glassy InGaZnO$_4$, In atom (bonded to 5 O at 2.10 to 2.18 Å), melt-quench model no. 4, without defects by LAK on r2SCAN geometries (remark: such values missed their lab check, which had only other elements; a learned potential made the glass) => ¹¹⁵In quadrupole coupling C_Q (eQV_zz/h) 104 MHz